Al2C2Ti3W in #156 was studied in AM05, where its DOS near E_F (about ±0.4 eV) equals 0.389 states/eV per atom. Within HSE06, Pd5Sn in #155 is found to have a DOS near E_F (about ±0.4 eV) of 0.458 states/eV per atom. A W_Zr^0 center in C5Ti3WZr in #160 (supercell of 40 atoms) was studied in optB86b-vdW, where its DOS near E_F (about ±0.4 eV) equals 0.309 states/eV per atom. A neutral Mn-on-Mg antisite (next to 12 Mg) in Mg14YMn in P-6m2 (32-atom cell) was studied in PBEsol+SOC, where its DOS near E_F (about ±0.4 eV) equals 0.609 states/eV per atom, its total magnetization of the cell equals 12.04 Bohr magnetons, its maximum local spin moment equals 3.815 Bohr magnetons and its largest absolute orbital contribution to an atom's magnetic moment equals 0.025 Bohr magnetons. A V_Cl^0 center (next to 1 Cu and 1 Pd) in Cl6Cs2CuPd in #139 (supercell of 30 atoms) was studied in optPBE-vdW, where its DOS near E_F (about ±0.4 eV) equals 0.289 states/eV per atom. Within HSE12s, a V_Mn^0 center in AlAu2Mn in #123 (supercell of 32 atoms) (remark: not the ground state) is found to have a DOS near E_F (about ±0.4 eV) of 0.281 states/eV per atom, an electron spin polarization in an energy window around E_F of -18.56 %, a total magnetization of the cell of 31.71 Bohr magnetons and a maximum local spin moment of 4.594 Bohr magnetons. Within r2SCAN+SOC, Ir5Ru7 in #156 is found to have a DOS near E_F (about ±0.4 eV) of 0.849 states/eV per atom. Within PBEsol, a Sb_Ge center in Ga3Ge2IrMg3 in #157 (1 out of 6) is found to have a DOS near E_F (about ±0.4 eV) of 0.309 states/eV per atom. A Fe_Rh center in CoMg2RhSb2 in #15 (1 out of 4) was studied in PBEsol, where its DOS near E_F (about ±0.4 eV) equals 0.620 states/eV per atom, its electron spin polarization in an energy window around E_F equals -1.49 %, its total magnetization of the cell equals 4.436 Bohr magnetons and its maximum local spin moment equals 1.705 Bohr magnetons. Within HSE06, an Al_Ge center in CoGeTi in #62 (1 out of 8) is found to have a DOS near E_F (about ±0.4 eV) of 0.434 states/eV per atom. Within HSEsol, Al2O9SnSr3 in #164 is found to have a DOS near E_F (about ±0.4 eV) of 0.425 states/eV per atom. Within rMS-RPBEl, Mo substituting for Hf in Hf2S in P63/mmc (1 in 16) is found to have a DOS near E_F (about ±0.4 eV) of 0.543 states/eV per atom.